DFT results

According to r2SCAN+rVV10, Bi2CuUS6 [R3] has a conduction-band effective mass of 2.40 m0.